| crystal | symmetry | case | theory | remark | result |
|---|---|---|---|---|---|
| ordered CdS$_{0.25}$Se$_{0.75}$ | Pmn2$_{1}$ | P = 6 GPa | DFT-r2SCAN | without LO-TO splitting | highest zone-center phonon 306 cm-1 |
| MoAlC | P4/nmm | at the lattice parameters of NbAlC | DFT-PBEsol | - | density of states within about 0.2 eV of the Fermi level 0.500 states/eV per atom; Drude plasma energy (mean over directions) 6.002 eV; Drude plasma energy (in the basal plane) 7.160 eV; Drude plasma energy (along c) 2.352 eV; resistivity times mean free path, ρλ (mean over directions) 8.931 10⁻¹⁶ Ω m²; resistivity times mean free path, ρλ (in the basal plane) 6.386 10⁻¹⁶ Ω m² |
| MnIr$_{2}$ | Cmmm | - | DFT-PBEsol | - | volume 13.2 Å³/atom |
| ZrIrCoAl | F-43m | - | BEEF-vdW | - | magnetic moment 0.25 μB/atom |
| Y$_{4}$Te$_{3}$SeS$_{3}$ | C2 | - | DFT-r2SCAN | - | hole mass (harmonic mean over directions) 0.645 m_e; highest zone-centre vibration of the computed cell 312.3 cm⁻¹ |
| SrAg$_{2}$S$_{2}$ | P-3m1 | - | PET-OMAD-S (machine-learned potential) | - | formation energy -0.92 eV/atom |
| Ba$_{2}$CoO$_{3}$ | Immm | - | DFT-HSE06 | - | formation energy -2.19 eV/atom |
| LaPdSb | F-43m | - | DFT-HSE06 | - | volume 26.3 Å³/atom |
| YSc$_{2}$InN$_{4}$ | Cmmm | (001) biaxial strain, ε = +0.5% | revTPSS | - | energy relative to the unstrained cell 0.616 meV/atom; mean in-plane stress, positive in tension 1.942 GPa |
| InGaZnO4 | R3m | -1.5% uniaxial strain along [11-20] | optB88-vdW | - | volume 12.2 Å³/atom |
| Ti$_{2}$W$_{3}$ | R-3m | (0001) biaxial strain, ε = +3% | DFT-r2SCAN | - | lattice constant a 4.619 Å; lattice constant c 13.31 Å; density 13.11 g/cm³; mean distance to the nearest neighbour 2.632 Å; shortest distance from W to its first shell of neighbours 2.570 Å; longest distance from W to its first shell of neighbours 2.825 Å |
| CrRh$_{2}$ | Immm | at the lattice parameters of MoRh$_{2}$ | DFT-PBEsol | - | lowest optical phonon at the zone centre (negative if imaginary) 120.0 cm⁻¹ |
| KNa2CaH5 | Immm | - | PET-OMat-S (machine-learned potential) | without LO-TO splitting | highest zone-center phonon 1394 cm-1 |
| In2BiSbS6 | Pmn21 | -0.75% biaxial strain in the (100) plane | MACE-MPA-0 (machine-learned potential) | without LO-TO splitting | highest zone-center phonon 328 cm-1 |
| TiRh$_{2}$Ga | I4/mmm | - | DFT-PBEsol | - | lowest optical phonon at the zone centre (negative if imaginary) 148.1 cm⁻¹; resistivity from phonons at 300 K (in the basal plane) 107.2 μΩ cm; resistivity from phonons at 300 K (along c) 8.474 μΩ cm; electron-phonon coupling constant λ 0.319; electrons' mean free path at 300 K 10.65 nm |
| K$_{2}$CdSiS$_{4}$ | C2 | - | DFT-r2SCAN | - | lowest optical phonon at the zone centre (negative if imaginary) 63.48 cm⁻¹; mean electronic relative permittivity 4.002; long-wavelength refractive index (mean over directions) 2.000 |
| Cs$_{2}$HgTe | Fm-3m | - | PET-OMat-S+D3(BJ) (machine-learned potential) | - | volume 44.1 Å³/atom |
| YPd$_{2}$ZnGa$_{2}$ | P-3m1 | - | DFT-HSE06 | doubtful: it includes the strain energy of another functional's geometry | formation energy -0.80 eV/atom |
| Mg$_{4}$Zn$_{4}$S$_{5}$Se$_{3}$ | R3m | - | DFT-PBEsol | without LO-TO splitting | highest zone-center phonon 399 cm-1 |
| LaPtSbO$_{6}$ | P312 | (0001) biaxial strain, ε = +1.6% | MACE-MPA-0 (machine-learned potential) | - | volume 14.5 Å³/atom |
| ordered CdSe$_{0.5}$Te$_{0.5}$ | Pmmn | - | SCAN | doubtful: it includes the strain energy of another functional's geometry | formation energy -0.41 eV/atom |
| Ta$_{2}$V$_{3}$W | R-3m | - | DFT (LDA) | - | density of states within about 0.2 eV of the Fermi level 0.557 states/eV per atom |
| MgCu$_{2}$HfTe$_{4}$ | I-42m | - | DFT-r2SCAN | - | electron effective mass 0.45 m_e |
| V2MoRe | F-43m | - | DFT-HSE06 | without LO-TO splitting | highest zone-center phonon 321 cm-1 |
| TiNbMoSi | P4mm | - | MS0 | - | formation energy -0.32 eV/atom |
| Sr$_{3}$Zn$_{4}$ | Immm | - | PET-OMAD-S (machine-learned potential) | - | shear modulus (Hill average) 12.33 GPa; Young's modulus (Hill average) 32.09 GPa; Poisson's ratio (Hill average) 0.301; longitudinal speed of sound in a polycrystal 3.104 km/s; transverse speed of sound in a polycrystal 1.657 km/s; elastic Debye temperature 182.2 K |
| Mo$_{5}$Sn | Cmmm | - | DFT (LDA) | - | calculated band gap 0.00 eV |
| AlB2-type niobium diboride | P6/mmm | - | PBEsol+SOC | - | density of states within about 0.4 eV of the Fermi level 0.347 states/eV per atom |
| copper(I) hexafluorophosphate (CuPF$_{6}$) | Fm-3m | - | vdW-DF3-opt1 | - | calculated smallest direct gap 0.661 eV |
| ordered AlAs$_{0.8}$Sb$_{0.2}$ | R3m | - | DFT-r2SCAN | - | volume 24.1 Å³/atom |
| Ti$_{2}$N$_{2}$O | I4/mmm | - | DFT-r2SCAN | - | lowest optical phonon at the zone centre (negative if imaginary) 207.5 cm⁻¹; mean electronic relative permittivity 7.989; long-wavelength refractive index (mean over directions) 2.826 |
| TaGe | P3m1 | - | DFT-PBEsol | without LO-TO splitting | highest zone-center phonon 271 cm-1 |